DFT results

substrate-free HfO2 film with a thickness of 4 cation layers, cut parallel to the (011) plane of the polar Pca21 crystal, uncapped clean surfaces, c-axis polar by r2SCAN+rVV10 (remark: not checked against measurements; it may have no barrier to the lower form; only metastable) → ratio of mid-film to bulk polar displacement along the bulk polar direction 44 %, absolute in-plane polar displacement of the cations with respect to the anions at mid-film 0.214 Å, polar displacement Δz (cation minus anion) in the central layers of the slab, toward the positive surface 0.017 Å
cubic zinc-blende Al0.75Sc0.25N with 8.33% of the cations substituted by In, zero stress, one Al32Sc12In4N48 special quasirandom structure (SQS) by LDA (remark: not checked against measurements) → lattice constant a 4.504 Å
gas-phase protolysis MoO2Br2 + (CH3)3CNH2 → MoO2((CH3)3CNH)Br + HBr by PW6B95-D3(BJ)//ωB97X-D3(BJ) (remark: the same calculation in ωB97M-V missed its lab check on activation energies) → ΔH‡ (298 K, singlet path, vs. separated reactants) 37.9 kJ mol⁻¹
bare Ru(0001), one impact of a neutral 25 eV Ar atom, incident along the normal, aimed at a point 0.1 Å from the highest Ru atom, on a line that passes 0.10 Å from Ru at the top and 1.48 Å from Ru 2.0 Å below the top, slab at 0 K, depths below the host's highest atom, negative above it by r2SCAN molecular dynamics (remark: one trajectory, not a mean) → increase in potential energy at t = 41.8 fs 6.90 eV, increase in potential energy at t = 53.3 fs 9.89 eV, increase in potential energy at t = 64.5 fs 7.54 eV, increase in potential energy at t = 75.5 fs 10.14 eV, increase in potential energy at t = 121.4 fs 14.30 eV